| Formula | Symmetry | Case | Functional | Remark | Smallest-magnitude ¹¹B A-tensor principal component [MHz] | ¹¹B principal hyperfine component A2 (intermediate in magnitude) [MHz] | Largest-magnitude principal value of the ¹¹B hyperfine tensor [MHz] | Core contribution to A_iso(¹¹B) [MHz] |
|---|---|---|---|---|---|---|---|---|
| BN | F-43m | vacancy of B next to a vacancy of N, charge -1, spin 1/2, about Cs symmetry, nucleus: B with 4 N at 1.52 to 1.59 Å, 1.52 Å from the atom with the most spin, mean of 2 alike | hybrid DFT (HSE06) | in a test radical the isotropic part was over 25% off the all-electron value | -11.7 | -20.3 | -20.9 | 1.79 |